Calculated properties

wurtzite-type ZnS with calcium substituted on 16.7% of the cation sites, stress-free, one quasi-random Zn40Ca8S48 cell, uniform polarization reversal through the layered hexagonal structure
functional: r2SCAN+rVV10
transition-state volume per cation: 41.20 Å³
c/a ratio at the transition state: 1.412
calculated VBM–CBM gap (at the transition state): 1.94 eV

hexagonal GaN, defect pair of a substitutional Cd impurity at the Ga site and a N vacancy defect, charge +1, spin 1/2, about Cs symmetry, nucleus: N with 4 Ga at 1.90 to 1.97 Å, 3.65 Å from the atom with the most spin, mean of 2 alike
functional: HSE06
remark: this charge is never the stable one
smallest-magnitude principal value of the ¹⁴N hyperfine tensor: 2.74 MHz
¹⁴N HFC principal value Aii (second largest in magnitude): 2.78 MHz
largest-magnitude principal value of the ¹⁴N hyperfine tensor: 7.60 MHz
core-polarization contribution to the ¹⁴N isotropic hyperfine coupling constant: -1.48 MHz

amorphous SiO₂ surface with 4.1 OH groups per nm², band of the Si-O stretch of O bonded to Hf and Si (the lower in wavenumber of 2 such; 3 modes per cell) at the reacting site after the step O-H* + (O)2Hf(NEtMe)2* → (O)3Hf(NEtMe)* + HNEtMe (earlier: Hf(NEtMe)4 binds at O-H and loses NEtMe as HNEtMe, then the grafted group loses NEtMe as HNEtMe to another O-H), 1.5 nm² cell
functional: PBEsol
remark: not checked against measurements; one small patch, and a learned potential made the glass; the product may have lower forms
infrared band strength per cell for out-of-plane polarisation: 100 km/mol

reaction Si3H8* → SiH3SiHSiH3* + H* on Si-terminated MnP-type RhSi(011) (axes b < a < c) precovered with 4.4 PF3 per nm², 1.58 nm² cell
functional: RPBE//rev-vdW-DF2
remark: the clean surface was searched harder than the layer; it binds differently on the clean surface
difference in gas-referenced transition-state energy between the covered and clean surfaces (covered − clean): 1.21 eV

hydroxylated monoclinic HfO2(-111), with 2.3 terminal OH and 2.3 bridging OH per nm², Zr atom (in C4H12N2Zr; bonded to 2 N, and to 4 O of the surface) of the adsorbed product of the step O-H* + O-Zr(NMe2)3* → (O)2Zr(NMe2)2* + HNMe2 (earlier: Zr(NMe2)4 binds at O-H and loses NMe2 as HNMe2), coverage 0.76 per nm²
functional: HSE06 ΔSCF on r2SCAN+rVV10 geometries
remark: its lab check passed, but had no case like this; its calibration, in a metal, may not carry over; the product may have lower forms; less sure for a transition metal in a compound
BE(Zr 3d5/2) relative to E_vac of the surface prior to adsorption (single-line experimental calibration): 185.54 eV

gaseous InMe2(NEt2), name: (diethylamido)dimethylindium
functional: binary-encounter-Bethe (BEB) theory on G0W0 levels//ωB97X-D3(BJ)
remark: not checked against measurements
electron-impact ionization rate constant (Maxwellian EEDF, Te = 2 eV): 9.3e-16 m³/s
electron-impact ionization rate constant (Maxwellian EEDF, Te = 3 eV): 6.3e-15 m³/s
electron-impact ionization rate constant (Maxwellian EEDF, Te = 5 eV): 3.7e-14 m³/s
electron-impact ionization rate constant (Maxwellian EEDF, Te = 10 eV): 1.9e-13 m³/s

a single Mn adatom at an A step (with a square microfacet) of Cu(111)
functional: transition-state theory on r2SCAN+rVV10
remark: this method missed its lab check on barriers
downhill hop rate across the step edge, per path, 25 °C: 950 s⁻¹
downhill hop rate across the step edge, per path, 100 °C: 70000 s⁻¹
downhill hop rate across the step edge, per path, 250 °C: 9.5e+06 s⁻¹
downhill hop rate across the step edge, per path, 400 °C: 1.5e+08 s⁻¹

Ga interstitial in a-Zn₂SiO₄, charge +3, mean over cells
functional: r2SCAN+rVV10 on r2SCAN geometries
remark: not checked against measurements; a learned potential made the glass; a lower path may be missing
energy barrier to migrate 10 Å from the most stable site: 2.65 eV

rock salt MgO, substitutional Ni impurity at the Mg site, in its lowest form at each charge
functional: HSE06
remark: the supercell may bias an open shell's anisotropy; not checked against measurements
dE_f/dε for biaxial strain in the (001) plane, tension positive, q = 0: 8 meV/%
formation energy change per unit tensile strain under [110] uniaxial stress, defect charge 0: 4 meV/%

bare AlN (101̄0) surface, reaction B(C2H5)3(g) → B(C2H5)2* + C2H5* (dissociative adsorption; B(C2H5)2 goes to the N atom and C2H5 to the Al atom) at two top atoms that face each other across a trough (bare Al and bare N), 1.23 nm² cell
functional: HSE06-D3(BJ)//r2SCAN+rVV10
remark: its k-points omit Γ, so the gap may be too wide
calculated thin-slab band gap including surface states before the reaction: 4.17 eV
highest occupied level of the slab relative to the vacuum level before the reaction: -6.33 eV
slab ε_LUMO referenced to the vacuum level (before reaction): -2.16 eV
calculated E_LUMO − E_HOMO of the thin slab in the TS configuration (surface states counted): 3.79 eV
calculated band gap of the thin slab with adsorbed products (surface states included): 3.64 eV

VSi₂ in No. 180, N at a vacancy trap on the V sublattice, N next to 4 Si
functional: RPBE on rescaled r2SCAN geometries
remark: not checked against measurements
Eb of interstitial N to the vacancy (no ZPE, Eb > 0 for attraction): 0.72 eV
zero-point-corrected vacancy binding energy E_bind of interstitial N (ZPE from r2SCAN, positive when binding is favorable): 0.76 eV

gallium zinc oxide (amorphous, 1 Ga per 1 Zn), O atom (bonded to 1 Ga and 3 Zn; 3.20 Å from the defect) at an O vacancy holding one H (charge +1; as H on metal; the missing O was bonded to 2 Ga and 1 Zn; nearest metals Ga at 1.8 Å, Zn at 2.0 Å, Ga at 3.1 Å, Ga at 3.5 Å and Zn at 3.6 Å)
functional: r2SCAN
remark: not checked against measurements; a learned potential made the glass; without the cell's charged background, about 0.2 eV higher per unit of positive charge; with the core hole its sign may differ
O 1s binding energy shift without final-state effects, relative to the O average in the defect-free film: 0.47 eV
initial-state O 1s core-level shift (CLS) from the same atom's binding energy in the pristine structure: -0.07 eV

zircon (ZrSiO₄), defect pair of a substitutional F impurity at the O site and an O vacancy defect, charge -2, spin 1/2, about Cs symmetry, nucleus: Zr with 7 O at 2.23 to 2.79 Å and 1 Si at 2.52 Å, with the most spin
functional: HSE06
remark: hardly checked against measurements for such a metal; much of the isotropic part may be the PAW potential's error; the isotropic part is numerically unsure by about 3 MHz; the orbital term is left out, and may be large; the isotropic part lacks core polarization
⁹¹Zr isotropic hyperfine coupling constant: 81.0 MHz

Si2CN4 in Aea2, Sc on Si's site
functional: DD-RSH-CAM
nearest-neighbor Sc-N distance (charge state +1): 1.98 Å
off-centre displacement of the Sc atom at charge +1: 0.29 Å
nearest-neighbor Sc-N distance (charge state 0): 1.99 Å
off-centre displacement of the Sc atom at charge 0: 0.23 Å
nearest-neighbor Sc-N distance (charge state -1): 2.02 Å
off-centre displacement of the Sc atom at charge -1: 0.28 Å

Ru(acac)3 adsorbed on Si-precovered Ru(101̄5) (5.9 Si/nm²), 1.69 nm² cell, acac: acetylacetonate
functional: rev-vdW-DF2
adsorbate net charge from Bader charge analysis: -1.19 e
work function shift upon adsorption: -1.29 eV
maximum harmonic vibrational wavenumber of the adsorbate: 3100 cm⁻¹

beta-Si₃N₄, defect pair of a substitutional C impurity at the Si site and a substitutional Ti impurity at the Si site, charge +1, spin 1/2, about C1 symmetry, nucleus: Ti with 4 N at 1.85 to 1.97 Å, part of the defect, 3.33 Å from the atom with the most spin
functional: PBEsol on HSE06 geometries
Voronoi atomic spin population ρ: 0.002 electrons